DFT results

rev-vdW-DF2 predicts that Sc3ZnAl2 in P4/mmm has a N(E) within ~0.4 eV of EF of 0.585 states/eV per atom.
r²SCAN predicts that Nb4Al3 in Cmmm has a N(E) within ~0.4 eV of EF of 0.756 states/eV per atom.
r²SCAN gives the (111) surface of YbPt3 in Pm-3m (7.0 Å film) a theoretical band-gap energy of 0.00 eV.
MS-PBEl predicts that NbIrCo(11-20) in P6_3/mmc (8.4 Å slab) has a work function φ of 4.56 eV.
GGA-PBEsol gives Ni2Ge3O8 in C2/m a maximum local spin moment of 1.556 μ_B.
HSE predicts that In incorporated on the Y sublattice (In_{Y}) (site 3 of 3) in Y5ScN6 in C2/m (substitution level 1/15) (remark: doubtful: it includes the strain energy of another functional's geometry) has an energy of substitution of 4.28 eV.
GGA-PBEsol gives NbWMn4(10-10) in P-3m1 (8.1 Å slab) a N(E) within ~0.2 eV of EF of 1.317 states/eV per atom, a spin polarization near EF of 0.03 % and a maximum local spin moment of 3.261 μ_B.
r²SCAN+SOC predicts that Sn incorporated on the Sb sublattice (Sn_{Sb}) (next to 1 Ga and 3 In) in In2Ga4AlSb7 in Imm2 (substitution level 1/14) (remark: doubtful: it includes the strain energy of another functional's geometry) has an energy of substitution of 0.78 eV.
GAM predicts that CdHgZn2Se4 in Pm has a B0 of 40 GPa.
r²SCAN predicts that Hf substituting for Sc (site 1 of 4) in Sc4In3AlN8 in R3m (8.33% Hf) has a unit cell dimension a of 3.199 angstrom, a c-axis lattice parameter of 62.25 angstrom, an average distance from the impurity site to the 6 nearest atoms of 2.203 angstrom and a relative change in volume per atom of 0.335 %.
r²SCAN+D3(BJ) gives Pt4SSe7 in P3m1 a unit cell dimension a of 3.704 angstrom and a c-axis lattice parameter of 20.94 angstrom.
HISS predicts that Mg4La2PtAg(010) in Amm2 (4.4 Å slab) has a work function φ of 3.11 eV.
r²SCAN+SOC predicts that a neutral Hf vacancy in HfRh2Ga in I4/mmm (32-atom cell) has a N(E) within ~0.4 eV of EF of 0.346 states/eV per atom.
GFN1-xTB (tight binding) gives ordered ZrSe0.5S0.5 in Pc a transverse elastic wave velocity in the polycrystal of 2.312 km s⁻¹ and a Debye temperature derived from elastic moduli of 278.2 K.
r²SCAN predicts that the (100) surface of LiGdO2 in Pnma (11.3 Å film) has a maximum local spin moment of 6.748 μ_B.
HISS gives S incorporated on the Se sublattice (S_{Se}) (next to 1 Ga and 3 Zn) in AgZn2GaSe4 in Pm (substitution level 1/16) a theoretical width of the largest electronic gap close to EF of 0.938 eV and a theoretical E_LUMO − E_HOMO of 0.938 eV.